| Crystal | Case | Method | Remark | Energy of the crystal that it was cut from relative to the bulk monoclinic (P21/c) phase [meV per cation] |
|---|---|---|---|---|
| free-standing (111) slab of cubic (Fm-3m) ZrO2 with 5 cation layers | with 2 × (O replaced by 2 F) on each face per 45 Å² cell | PBEsol on r2SCAN+rVV10 geometries | not checked against measurements | 143.3 |